Calculated properties

According to BEEF-vdW, hexagonal ZrTaAlC (P63mc) has a formation energy of -0.64 eV atom⁻¹.

According to PET-MAD-S 1.6+D3(BJ) (machine-learned potential), trigonal ZnI2 (P-3m1) (on the lattice of ZnAt2) has a lowest optical phonon frequency at Γ (imaginary shown as negative) of 53.25 cm⁻¹.

According to GGA-PBEsol, monoclinic K3Mg2BiO6 (C2/m) has a lowest optical phonon frequency at Γ (imaginary shown as negative) of 111.1 cm⁻¹.

According to r2SCAN+D3(BJ), 2H-WSe2 (at 0.5 GPa) has a length of lattice vector a of 3.294 Å, a cell length c of 12.97 Å, a crystal density of 9.313 g/cm^3, a mean nearest-neighbor separation of 2.528 Å, a minimum first-shell coordination distance d_min of Se of 2.528 Å and a maximum distance from Se to its first-shell neighbors of 2.528 Å. Experimentally, WSe2 (P63/mmc) at ambient pressure has a = 3.28 Å. Experimentally, WSe2 (hexagonal, P63/mmc) at ambient pressure has a density of 9.2 g/cm³ (298 K).

According to SevenNet-l3i5 (machine-learned potential), monoclinic Rb4PdPtSe4 (C2/m) has a transverse elastic wave velocity in the polycrystal of 1.450 km/s and a Debye temperature Θ_D from the average sound velocity of 154.3 K.

At the PBE0 level, Na2Ba2BiSb (P-4m2) shows a calculated minimum direct energy gap of 2.107 eV, a G_H of 9.66 GPa, an isotropic Young's modulus in the Voigt–Reuss–Hill (VRH) scheme of 25.33 GPa, an elastic stiffness coefficient c11 of 34.51 GPa, an elastic stiffness coefficient c12 of 18.98 GPa and an elastic stiffness coefficient c13 of 13.40 GPa.

According to MACE-MPA-0 (machine-learned potential), tetragonal TaAu3 (P4/nmm) (remark: without LO-TO splitting) has an ω_max(Γ) of 118 cm⁻¹.

According to GGA-PBEsol, monoclinic Rb6Cl2IBr3 (C2) has a bulk modulus K of 14 GPa.

According to HSE, cubic ScAuGe (F-43m) has a calculated minimum direct energy gap of 1.266 eV.

At the r²SCAN level, SnGe3Si6 (R3m) (+2.4% biaxial strain in the (0001) plane) shows a length of lattice vector a of 4.069 Å, a cell length c of 48.34 Å, a crystal density of 3.629 g/cm^3, a mean nearest-neighbor separation of 2.407 Å, a minimum first-shell coordination distance d_min of Si of 2.349 Å and a maximum distance from Si to its first-shell neighbors of 2.537 Å.

At the HSE level, hexagonal Ti3Ir2NiAl3 (P-62m) shows a calculated bandgap of 0.00 eV.

According to GGA-PBEsol, Rb3LuBrCl5 (P1) has an ε_s of 6.8.

According to GGA-PBEsol, tetragonal SrCa2LaNi (P4/mmm) (-1.5% biaxial strain in the (100) plane) has a lowest optical phonon frequency at Γ (imaginary shown as negative) of 53.70 cm⁻¹.

At the BEEF-vdW level, Ta2AlC MAX phase shows a mean atomic volume of 14.4 Å^3/atom.

According to r2SCAN+D3(BJ), CdMg2S2O (Cm) (remark: doubtful) has an average high-frequency dielectric constant of 4.368 and a direction-averaged n(0) of 2.090.

At the SevenNet-l3i5 (machine-learned potential) level, orthorhombic CdInNO (Pmc21) shows a formation energy of -0.46 eV atom⁻¹.